First-principles data

* Nb monomer on Ni(111): RPBE d(ad–Ni), shortest, most stable site 2.25 Å, adsorption height at the most stable site, measured from the clean surface's topmost atom 1.64 Å, net atomic charge from Bader analysis at the most stable site 0.83 e, absolute value of the Hirshfeld-projected spin moment on the adatom, most stable site 0.27 Bohr magnetons, E_hcp − E_fcc -0.099 eV
* V_O with added S near the a-HfO2/a-SiO2 interface, 1.2 Å into the a-HfO2 from interface 1: DFT-r2SCAN (remark: one site in one model; the passivant doesn't stay bonded at the defect; the defect moves or rebonds away from this site; includes a wider rearrangement of the stack; an unsure charge correction; the same calculation in HSE06 missed its lab check) Et − Ev (+6/+4), a-HfO2 1.00 eV
* clean Co(0001), surface Co atom (bonded to 9 Co, and to As of the adsorbate; 0.1 Å above the adsorbate-free surface's top heavy atom) beside intact adsorbed AsH3, coverage = 1.19/nm2: r2SCAN ΔSCF on r2SCAN+rVV10 geometries (remark: its lab check passed, but had no case like this; its calibration, in a metal, may not carry over; at best metastable, as a reacted form is lower; about the mean of a spin-split line) Co 2p3/2 core-level binding energy (CLBE, Fermi-level reference, aligned to one measured peak) 778.38 eV
* cubic Ni3Si in Pm-3m, no. 221, vacancy-assisted Pt migration, Ni-substitutional, in a pair with V_Ni, rich limits at Δμi = 0 or zero vacancy formation energy, whichever is reached first, without other compounds: optB86b-vdW on r2SCAN geometries (remark: the same calculation in r2SCAN missed its lab check; an upper bound; diffusion in real samples may be far faster) Ni-rich activation energy for diffusion via equilibrium vacancies 2.50 eV, Si-rich activation energy for diffusion via equilibrium vacancies 1.90 eV
* NH2/OH/NH-terminated a-Si2N2O (1.7, 3.4 and 3.4 groups/nm², respectively), etch step (*N)(*O)2Si(NH2) + HF(g) + NH3(g) → (*O)2SiF(NH2) + *NH + NH3(g) (HF breaking the Si-N back bond, with NH3 as the proton's relay), at the Si atom initially bonded to two O (1.63, 1.64 Å) and two N (1.71, 1.72 Å), 1.72 Å bond cleaved, 1.18 nm² surface cell: RPBE//r2SCAN+rVV10 (remark: r2SCAN+rVV10 missed its lab check on barriers; a higher saddle may lie on the way; its edge-sharing tetrahedra may be unusually reactive; one patch of a glass that a learned potential made; one site of one small amorphous model; the surface is metastable, as it has a lower form) relative TS energy (separated reactants = 0) 0.63 eV, ΔE‡_rev (from an intermediate) 1.18 eV
* reaction MoH2Cp2* → MoHCp2* + H* on Mo(321) precovered with 10.8 H per nm², 1.67 nm² of surface per periodic cell: r2SCAN+rVV10//rev-vdW-DF2 (remark: the same calculation in rev-vdW-DF2 missed its lab check on clean surfaces' barriers) transition-state energy referenced to the vapour-phase reactant -3.47 eV, transition-state energy relative to that on the clean surface, both referenced to the gas phase 1.53 eV
* amorphous indium gallium zinc oxide with an atomic ratio of In:Ga:Zn = 2:1:2, In atom (bonded to 5 O; 3.74 Å from the defect) at an O vacancy with one H 2.3 Å away (charge -1; as H on metal; the missing O was bonded to 2 In and 1 Zn; the metals nearest to the vacant site are In at 1.6 Å, In at 1.8 Å, Zn at 2.3 Å, Zn at 2.8 Å and Zn at 3.3 Å): HSE06 on r2SCAN geometries (remark: such values missed their lab check, which had only other elements; a learned potential made the glass; metals trap two of the electrons, and in HSE06 such forms are almost never as stable as charge +1) ¹¹⁵In quadrupolar coupling constant C_Q -341 MHz
* monoclinic HfO2 in P21/c, Lu on Hf's site next to Sn on Hf's site, charge +1, spin 1, about C1 symmetry, nucleus: O with 3 Hf at 2.14 to 2.21 Å and 1 O at 2.26 Å, 4.52 Å from the atom with the most spin: DD-PBE0 on HSE06 geometries a_iso(¹⁷O) -25.8 MHz, axial component of the ¹⁷O hyperfine tensor, (A∥ − A_iso)/2 -46.9 MHz, nuclear quadrupole coupling constant of ¹⁷O -9.69 MHz, Voronoi atomic spin population ρ 0.586 electrons